| formula | space group | functional | remark | result |
|---|---|---|---|---|
| B11 TiCu | - | PET-OMAD-S (machine-learned potential) | without LO-TO splitting | highest-frequency Γ mode without LO–TO splitting 304 1/cm |
| C11b FeAl2 | - | GGA-PBEsol | - | cell volume per atom 12.5 Å³ per atom |
| L12 TaCo3 | - | MACE-MPA-0 (machine-learned potential) | - | frequency of the lowest Γ-point optical mode (negative values denote imaginary frequencies) 140.7 1/cm |
| NiPt2 | Fm-3m | PET-OMat-S (machine-learned potential) | - | formation energy from the elements 0.22 eV/atom |